Simulation summary

* monoclinic LaAcCuSe$_{4}$ (lanthanum actinium copper selenide) [P2$_{1}$/m, No. 11]: r2SCAN+rVV10 states at Fermi level with spin-orbit coupling 0.08 per eV per atom
* tetragonal Hf-Ti-In compound HfTiIn$_{2}$ [P4/mmm, No. 123]: r²SCAN states at Fermi level with spin-orbit coupling 0.61 per eV per atom
* Ag3I2Br2 [P-1]: r2SCAN+rVV10 states at Fermi level with spin-orbit coupling 0.41 per eV per atom
* monoclinic AgTiTe$_{3}$ (silver titanium telluride) [P2$_{1}$/m, No. 11]: r2SCAN+rVV10 states at Fermi level with spin-orbit coupling 0.37 per eV per atom
* monoclinic TaV$_{5}$C$_{6}$ (tantalum vanadium carbide) [C2/m, No. 12]: r²SCAN states at Fermi level with spin-orbit coupling 0.42 per eV per atom, cohesive energy with spin-orbit coupling 6.90 eV/atom
* monoclinic Sr$_{2}$NiPtO$_{6}$ (strontium nickel platinum oxide) [P2$_{1}$/c, No. 14]: r2SCAN+U states at Fermi level with spin-orbit coupling 0.30 per eV per atom
* tetragonal Hg$_{2}$PaCl$_{5}$ (mercury protactinium chloride) [I4/mmm, No. 139]: r2SCAN+rVV10 states at Fermi level with spin-orbit coupling 0.64 per eV per atom
* Ag2Au5Zn [I4/mmm]: r²SCAN states at Fermi level with spin-orbit coupling 0.30 per eV per atom
* Pt3Ga7 [Im-3m]: r²SCAN states at Fermi level with spin-orbit coupling 0.24 per eV per atom
* rhombohedral Zr$_{5}$As$_{2}$Te$_{4}$ [R-3m, No. 166]: r2SCAN+rVV10 states at Fermi level with spin-orbit coupling 0.28 per eV per atom
* tetragonal V-Pt-Al compound V$_{2}$Pt$_{9}$Al [P4/mmm, No. 123]: r²SCAN states at Fermi level with spin-orbit coupling 0.61 per eV per atom, cohesive energy with spin-orbit coupling 5.51 eV/atom
* orthorhombic Sc-Ru-Sn compound Sc$_{8}$Ru$_{2}$Sn [Imm2, No. 44]: r²SCAN states at Fermi level with spin-orbit coupling 0.53 per eV per atom
* tetragonal Ba-Rh-Au compound Ba$_{5}$Rh$_{2}$Au [I4/mcm, No. 140]: r²SCAN states at Fermi level with spin-orbit coupling 0.74 per eV per atom
* cubic Re-Ga compound ReGa$_{4}$ [Im-3m, No. 229]: r²SCAN states at Fermi level with spin-orbit coupling 0.37 per eV per atom
* cubic Mg$_{6}$Sn$_{2}$N (magnesium tin nitride) [Fm-3m, No. 225]: r²SCAN states at Fermi level with spin-orbit coupling 0.35 per eV per atom
* Ta5MoMn4 [P4/mmm]: r²SCAN states at Fermi level with spin-orbit coupling 0.51 per eV per atom
* hexagonal Mg-In-Sn compound Mg$_{6}$InSn [P-6m2, No. 187]: r²SCAN states at Fermi level with spin-orbit coupling 0.34 per eV per atom
* tetragonal Hf-Rh-Cu compound Hf$_{2}$RhCu [P4/mmm, No. 123]: r²SCAN states at Fermi level with spin-orbit coupling 0.72 per eV per atom, cohesive energy with spin-orbit coupling 5.81 eV/atom
* Y2Ni3PtP4 [P-4m2]: r²SCAN states at Fermi level with spin-orbit coupling 0.35 per eV per atom, cohesive energy with spin-orbit coupling 5.09 eV/atom
* tetragonal La$_{2}$Ni$_{4}$BiAs$_{3}$ (lanthanum nickel bismuth arsenide) [P-4m2, No. 115]: r²SCAN states at Fermi level with spin-orbit coupling 0.49 per eV per atom
* monoclinic Mg-Ni-Pt compound Mg$_{8}$NiPt$_{2}$ [C2/m, No. 12]: r²SCAN states at Fermi level with spin-orbit coupling 0.36 per eV per atom, cohesive energy with spin-orbit coupling 3.01 eV/atom
* monoclinic Eu$_{2}$YbCoC$_{4}$ (europium ytterbium cobalt carbide) [C2/m, No. 12]: r²SCAN states at Fermi level with spin-orbit coupling 1.02 per eV per atom
* monoclinic W$_{2}$YGdSi$_{2}$C [Cm, No. 8]: r²SCAN states at Fermi level with spin-orbit coupling 0.24 per eV per atom
* tetragonal Hf-Ti-Pd-Ag compound HfTiPdAg [P4mm, No. 99]: r²SCAN states at Fermi level with spin-orbit coupling 0.51 per eV per atom